Calculated properties

r2SCAN+rVV10 with HSE06 band edges run on ordered Ga₀.₅Al₀.₅Sb (P-4m2), gallium-site niobium, ordered structure, atoms exchanged with the bulk elements (remark: not checked against measurements) finished: formation energy ΔE_f with the Fermi level at the center of the bandgap = 2.10 eV, favoured charge state with the Fermi energy at the middle of the band gap = 0.00 e